First-principles data

SCAN+rVV10 run on monoclinic GeSiC3 (Cm) finished: near-Fermi-level density of states (DOS, window half-width ≈ 0.4 eV) = 0.129 states/eV per atom
DFT (PBEsol) run on Sc5Se4 (I4/m), Br substituting for Se, 1 in 12 finished: near-Fermi-level density of states (DOS, window half-width ≈ 0.4 eV) = 0.811 states/eV per atom
rev-vdW-DF2 run on rhombohedral Mo15Sr (R-3m), far configuration finished: near-Fermi-level density of states (DOS, window half-width ≈ 0.4 eV) = 0.658 states/eV per atom
DFT (r2SCAN) run on AgNi2VS4 (P-42m), Sn substituting for V, 1 in 4 finished: near-Fermi-level density of states (DOS, window half-width ≈ 0.4 eV) = 0.381 states/eV per atom, spin polarization near the Fermi level = -72.58 %, total spin moment per cell = 9 μ_B, maximum spin magnetic moment on a single atom = 1.009 μ_B
r2SCAN+SOC run on monoclinic GaIr4Y4 (C2/m), neutral point defect V_{Y} (7-fold site), supercell of 27 atoms finished: near-Fermi-level density of states (DOS, window half-width ≈ 0.4 eV) = 0.571 states/eV per atom
DFT (r2SCAN) run on tetragonal Ti4O5 (I4/m), point defect C_{O} (5-fold site), 5% C substitution finished: near-Fermi-level density of states (DOS, window half-width ≈ 0.4 eV) = 0.403 states/eV per atom
r2SCAN+rVV10 run on monoclinic Al7Rh2Ru5 (P2/m), point defect Co_{Rh}, substitution level 1/4 finished: near-Fermi-level density of states (DOS, window half-width ≈ 0.4 eV) = 0.586 states/eV per atom
hybrid DFT (HSE06) run on hexagonal SnGaMg14 (P-6m2), neutral point defect V_{Mg} (next to 2 Ga and 10 Mg), supercell of 32 atoms finished: near-Fermi-level density of states (DOS, window half-width ≈ 0.4 eV) = 0.365 states/eV per atom